{"formula": "SrFCl", "sg": "F-43m", "xc": "HSE", "calculated minimum direct band gap [eV]": 7.986}
{"formula": "InGa2Al3N6", "sg": "Cm", "xc": "PET-OMat-S (machine-learned potential)", "ΔHf [eV/atom]": -0.85}